Within HSE06@PBE, a sheet of BiSbS3 (P21/m) (layer count 3) is found to have a theoretical Eg of 1.07 eV.
Cu2MnSn (Cmcm) was studied in r2SCAN meta-GGA, where its DOS near EF (about ±0.2 eV) equals 0.400 states/eV per atom, its spin polarisation near the Fermi level equals -26.02 % and its largest local magnetic moment (spin contribution) equals 3.757 μ_B. Experimentally, Cu2MnSn (Heusler, Fm-3m) has an ordered moment of 4.1 μB (for Mn).
Within HSE06@PBE, ordered K2Se0.5Te0.5 (R-3m) is found to have a theoretical Eg (direct) of 2.808 eV.
MoPAs (Cmc21) was studied in MACE-MPA-0 (machine-learned potential), where its volume equals 15.6 Å3/atom.
Within WC, a neutral H vacancy in a sheet of LiOH (24-atom cell) (remark: doubtful) is found to have an E_vac − E_CBM of 4.52 eV.
Within r2SCAN meta-GGA, ordered Mg0.25Zn0.75Cl2 (P1) is found to have an electron band mass of 0.47 m_e.
S (P3121) was studied in r2SCAN+rVV10, where its theoretical Eg equals 1.93 eV. As measured, S (Fddd) has a band gap of 2.65 eV (direct).
Within GLLB-SC, θ-Al2O3 (C2/m) is found to have a theoretical Eg (direct) of 7.898 eV. Measurements on Al2O3 (α (sapphire), R-3c) find a band gap of 8.8 eV.
CsNaSe (F-43m) was studied in HSE06 hybrid DFT, where its theoretical Eg equals 2.36 eV.
Within DFT (PBEsol), a L11 NiCu(10-10) slab (5.6 Å thick film) (remark: doubtful: it includes the strain energy of another functional's geometry) is found to have a surface energy of 2.38 J/m2.
Within DFT (PBE), the (100) surface of YCuAs2 (P4/nmm) (7.7 Å film) (remark: doubtful: it includes the strain energy of another functional's geometry) is found to have a surface energy of 1.16 J/m2.
Within rSCAN, a sheet of molybdenum disulfide is found to have an E_vac − E_CBM of 4.18 eV.